Computed values

At the r²SCAN+rVV10 level, As2PSb (space group R3m) shows a cell volume per atom of 22.6 Å³/atom. According to DFT (r2SCAN), CoGeRhV (space group I-4m2) has a cell volume per atom of 12.7 Å³/atom. At the DFT (r2SCAN) level, barium monosilicide (space group Cmcm) shows a cell volume per atom of 31.6 Å³/atom. At the DFT (r2SCAN) level, Sc4TiTa3N8 (space group R-3m) shows a cell volume per atom of 10.7 Å³/atom.